Simulation summary

Task: estimate the r²SCAN result for Li₂TiSiO₅ (space group P1).
Answer: theoretical density 3.13 g/cm3 and cohesive energy 5.86 eV/atom

Q: What does r²SCAN give for Np₃Co₂Si₄ (space group C2/m)?
A: The theoretical density is 9.68 g/cm3, the energy relative to competing phases is 15 meV per atom, the cohesive energy is 5.16 eV/atom and the DOS at EF is 0.55 per eV per atom.

Q: What does r²SCAN give for Sr2AgSb (space group Fm-3m)?
A: The theoretical density is 5.37 g/cm3, the energy relative to competing phases is 89 meV per atom and the cohesive energy is 3.06 eV/atom.

Task: estimate the r²SCAN result for LuTaIr2 (space group I4/mmm) (no spin).
Answer: theoretical density 17.96 g/cm3, cohesive energy 7.25 eV/atom and DOS at EF 0.795 per eV per atom